Simulation summary

A (120) slab of Sc3Si in P4_2/n was studied in RPBE, where its RPBE molecular adsorption energy of N2 equals -3.18 eV.

A (100) slab of NiNb2As in P2_1/m was studied in the study of adsorption in HSE06 (starting from r2SCAN's structures), where its ΔE_O* (HSE06) equals -1.678 eV.

zinc titanium nitride in R-3m was studied in HSE06 hybrid DFT, where its computed energy band gap equals 1.5 eV.

Within r2SCAN meta-GGA, interstitial Fe in Nb2RuB2 in P4/mnc (remark: with one B atom pushed out of its site, with the framework broken) is found to have a Fe binding energy (one added atom) of -4.61 eV.

Within r2SCAN meta-GGA, a (112) slab of Y2Ge5 in Pmmn is found to have a workfunction of 3.8 eV.

A (001) slab of SnPdLi4 in Cmcm was studied in r2SCAN meta-GGA, where its workfunction equals 3.7 eV.

Within r2SCAN meta-GGA, a neutral O vacancy in La6MoO12 in R-3 (O-rich) is found to have a formation energy E_f of 4.6 eV.

Within r2SCAN meta-GGA, the (010) surface of ScSi in Pnma is found to have a workfunction of 3.8 eV.

Within a search for surface states (r2SCAN+rVV10), SnSrS3 in Pnma (remark: may differ on a face or cut of like energy) is found to have a computed intrusion of empty surface bands into the bulk gap of 0.00 eV, a computed band gap narrowing due to occupied surface states of 0.33 eV and a computed part of the energy gap E_g taken up by surface states of 0.33 eV.

Al5Sb3Te3 in P222_1 was studied in r2SCAN+rVV10, where its bulk elastic modulus equals 43 GPa.

A H interstitial in trinickel boride in Pnma was studied in r2SCAN meta-GGA, where its H binding energy (one added atom) equals -0.02 eV, its effective volume of one added hydrogen atom equals 2.0 Å3 and its net spin moment change of the simulation cell after inserting one hydrogen atom equals 0.00 Bohr magnetons.

MnNi4 in Cmmm was studied in r2SCAN meta-GGA, where its mean atomic volume equals 11 Å³/atom.

A (001) slab of Li2BF5 in I4_1/amd was studied in r2SCAN meta-GGA, where its surface energy per unit area equals 0.3 J m⁻².

Within r2SCAN meta-GGA, a dilute Ti solute in Hf5N4 in R-3m is found to have a Ti solution energy E_sol of -0.47 eV, a heat of solution of titanium at its solubility limit of 0.07 eV and a Ti-induced volume change per dopant atom of -2.8 Å3.

A Br interstitial in GaZr2C MAX phase was studied in r2SCAN meta-GGA (remark: with one Ga atom pushed out of its site), where its effective volume of one added bromine atom equals 6.1 Å3.

Nb4FeSi in P4/mcc was studied in r2SCAN+rVV10, where its mean atomic volume equals 16 Å³/atom.

Cu8Si in Cmcm was studied in r2SCAN meta-GGA, where its magnetic moment equals 0.0 μB per atom.

Within r2SCAN meta-GGA, a (11-20) slab of Ti2Zr in P6/mmm is found to have a workfunction of 4.1 eV.

Lu2Sn2O7 in Fd-3m was studied in HSE06 hybrid DFT, where its computed minimum vertical gap between the valence and conduction bands equals 4.40 eV.

HgCdTe2 in I-42d was studied in HSE06 hybrid DFT, where its computed energy band gap equals 0.7 eV.

Sr16CrGe15O48 in Fm-3m was studied in r2SCANh (remark: the magnetic order is undecided), where its magnetic moment equals 0.0 μB per atom.

Tl3Sr5 in I4/mcm was studied in r2SCAN meta-GGA, where its mass per unit volume equals 5.55 g/cm^3, its E_hull (compound itself excluded from the hull) equals 17 meV atom⁻¹, its atomization energy per atom equals 2.32 eV per atom and its DOS at the Fermi level equals 0.61 per eV per atom.

MgAgCl3 in R-3 was studied in an optimally tuned hybrid (PBE-based, with a spin-orbit correction), where its excess of the minimum direct energy gap over E_g as predicted by the optimally tuned hybrid equals 0.12 eV.

CdAlSbS in Pca21 was studied in DD-r2SCANH with spin-orbit coupling, where its computed energy band gap equals 2.1 eV.